Simulation summary

With rev-vdW-DF2, we obtain for the reaction SiH2Cl2* → SiHCl2* + H* on Si-terminated NiSi2(111) precovered with 8.7 Cl per nm² (1.15 nm² cell) (remark: the surface itself rearranges) a Si-H bond length in the transition state (breaking bond) of 2.12 Å, a magnitude of the imaginary frequency at the transition state in the rigid-slab approximation of 833 cm-1, a q$_{Bader}$(ads) at the TS of -0.33 e and a ZPE correction to the forward barrier of -0.07 eV. With rev-vdW-DF2, we obtain for the reaction SiH3CH3* → SiH2CH3* + H* on Si-terminated hexagonal MoSi2(10-11) a Si-H bond length in the transition state (breaking bond) of 1.75 Å, a magnitude of the imaginary frequency at the transition state in the rigid-slab approximation of 529 cm-1, a q$_{Bader}$(ads) at the TS of -0.21 e and a ZPE correction to the forward barrier of -0.06 eV. Calculations on the surface reaction Si$_{2}$H$_{6}$(ads) → SiH$_{3}$SiH$_{2}$(ads) + H(ads) on Ni/Si-terminated NiSi(111) initially covered with 6.9 Cl adatoms per nm² (1.16 nm² cell) with rev-vdW-DF2 (remark: the surface itself rearranges) yield a Si-H bond length in the transition state (breaking bond) of 1.93 Å, a magnitude of the imaginary frequency at the transition state in the rigid-slab approximation of 289 cm-1, a q$_{Bader}$(ads) at the TS of -0.02 e and a ZPE correction to the forward barrier of -0.08 eV. With rev-vdW-DF2, we obtain for the Si$_{3}$H$_{8}$* → SiH$_{3}$SiH$_{2}$SiH$_{2}$* + H* step on Si-terminated TaSi$_{2}$(10$\bar{1}$2) at a N(CH$_{3}$)$_{2}$ precoverage of 3.9 nm⁻² (1.53 nm² cell) (remark: the surface itself rearranges; the layer rearranges into a higher form than its reference, and a lower one may exist) a Si-H bond length in the transition state (breaking bond) of 1.95 Å, a magnitude of the imaginary frequency at the transition state in the rigid-slab approximation of 420 cm-1, a q$_{Bader}$(ads) at the TS of -1.19 e and a ZPE correction to the forward barrier of -0.09 eV.